Computed values

| formula | symmetry | case | functional | remark | result |
|---|---|---|---|---|---|
| TiGe | Pnma | - | r2SCAN | - | resistivity at 300 K of a square wire 8 nm wide in r2SCAN, with any correction for spin-orbit coupling 72.0 μΩ cm; Drude lifetime of the electrons at 300 K in r2SCAN, with any correction for spin-orbit coupling 42.3 fs; phonon-limited resistivity at 77 K by Ziman's formula in r2SCAN, with any correction for spin-orbit coupling 3.40 μΩ cm; plasma energy in r2SCAN, with any correction for spin-orbit coupling 1.96 eV; rise of the phonon-limited resistivity with temperature at 300 K 0.386 % per K; ratio of the highest to the lowest resistivity by direction in r2SCAN, with any correction for spin-orbit coupling 1.11 |
| Cu2YSb2(0 1 0) surface | Cmcm | - | r2SCAN+rVV10 | perhaps lowered by a distortion | surface energy 1.04 J/m² |
| Mo3N2(10-17) surface | R-3m | - | r2SCAN | - | work function 4.17 eV |
| WFe2O6 | P4_2/mnm | - | r2SCAN+U, with HSE06's ε∞ | - | static dielectric constant 44.1 |
| BT2 (BaTi2O5) | C2 | - | HSE06 | - | magnetic moment 0.00 μB per atom |
| Sr3Na2I8 | C2/m | - | Boltzmann equation in the hybrid HSE06 | - | mean width of the phonons, as a share of their frequency, at 300 K by the Boltzmann equation in HSE06 11.49 % |
| La4Zn3Bi8 | I-42m | - | r2SCAN, for the best-conducting or the mean polarisation | above a zero of ε1 at 1.37 eV that is too damped to count | energy of the lowest plasmon for the best-conducting or the mean polarisation 12.18 eV |
| potassium pentazolate (KN5) | Cmcm | (1 3 0) slab | r2SCAN | - | surface energy 0.01 J/m² |